r²SCAN+rVV10 gives a freestanding anatase (I41/amd) TiO2 (001) slab with 6 cation layers (2×2 cell, with 3 NH3 taken up on each face per 57 Å² cell) (remark: not checked against measurements) a surface stress along the cell's 7.55 Å edge (positive if tensile) of 0.44 N/m and a magnitude of the shear surface stress along the cell's 7.55 Å edge of 0.12 N/m.